| compound | case | theory | remark | Gibbs free energy change from the separated reactants to the product complex at 25 °C [kJ mol⁻¹] |
|---|---|---|---|---|
| aqueous cleavage of the Si-O bond of Si(OH)2-O in the ring Si(OH)2O(Si(OH)2O)3 (a cluster model of SiO2) by water | associative route in pure H₂O, 3 explicit waters in addition to the reactants | ωB97M-V/SMD//B3LYP-D4 | this method missed its lab check | 7.2 |